Calculated properties

| compound | symmetry | case | method | electron effective mass [m_e] |
|---|---|---|---|---|
| LaSc2BiO6 | R3 | - | PBEsol | 0.68 |
| cubic thallium tin chloride Tl$_{2}$SnCl$_{6}$ | #225 | at 1 GPa | PBEsol | 0.38 |